Computed values

crystal	space group	theory	result
tetragonal Ag₉InGa₂	P4/mmm, No. 123	r2SCAN	volume 17.4 Å³/atom
rhombohedral Zn₂SeS	R3m, No. 160	r2SCAN	distance to the next valence band 0.00 eV